Calculated properties

H interstitial in amorphous In-Zn-O (In:Zn = 1:3), charge +1, as a hydroxyl whose O is bonded to Zn at 2.01 Å, In at 2.10 Å, In at 2.54 Å, with the next O 1.66 Å from H by r2SCAN (remark: a learned potential made the glass; this method's wavenumbers just missed their lab check) → harmonic O-H stretching frequency 3098 1/cm, d(O–H) 0.997 Å, Bader net charge on hydrogen 0.62 e
H_i in a-In-Ga-Mg-O (In:Ga:Mg = 1:1:1), charge -1, as a hydroxyl whose O is bonded to In at 2.10 Å, Mg at 2.10 Å, Mg at 2.32 Å, with the next O 2.04 Å from H by r2SCAN (remark: a learned potential made the glass; this method's wavenumbers just missed their lab check) → harmonic O-H stretching frequency 3617 1/cm, d(O–H) 0.971 Å, Bader net charge on hydrogen 0.59 e
H_i in a-In-Sn-Zn-O (In:Sn:Zn = 4:1:1), charge -1, as a hydroxyl whose O is bonded to In at 2.19 Å, Sn at 2.29 Å, In at 2.55 Å, with the next O 2.42 Å from H by r2SCAN (remark: a learned potential made the glass; this method's wavenumbers just missed their lab check) → harmonic O-H stretching frequency 3674 1/cm, d(O–H) 0.970 Å, Bader net charge on hydrogen 0.57 e
interstitial H in amorphous Ga-Sn oxide (Ga:Sn = 1:1), charge +1, as a hydroxyl whose O is bonded to Ga at 1.95 Å, Sn at 2.19 Å, with the next O 2.28 Å from H by r2SCAN (remark: a learned potential made the glass; this method's wavenumbers just missed their lab check) → harmonic O-H stretching frequency 3740 1/cm, d(O–H) 0.967 Å, Bader net charge on hydrogen 0.61 e